formula, symmetry, theory, energy of formation [eV per atom]
CuAlI4, I-4, DFT (PBEsol), -0.69